Calculated properties

According to r2SCAN+rVV10, a free-standing (100) film of 7 cation layers cut from rock salt (Fm-3m) MgO (3×3 cell, bare, doped with 1 Sr for Mg per 79 Å² cell, dopants in the outermost cation layer) (remark: not checked against measurements) has an average ECN of Sr of 4.1, a mean distance from Sr to its bonded neighbours of 2.366 Å, an average Bader charge of Sr of 1.56 e and a mean change in the vectors of bonds distant from the dopant sites of 0.00 Å.

At the r2SCAN+rVV10 level, a free-standing (110) film of 6 cation layers cut from rutile (P42/mnm) TiO2 (2×1 cell, bare, doped with 1 Sr for Ti and 1 O vacancy per 38 Å² cell, dopants in the outermost cation layer) (remark: not checked against measurements) shows an average ECN of Sr of 6.7, a mean distance from Sr to its bonded neighbours of 2.552 Å, an average Bader charge of Sr of 1.65 e, a shortest Sr–V_O distance of 1.39 Å and a mean change in the vectors of bonds distant from the dopant sites of 0.02 Å.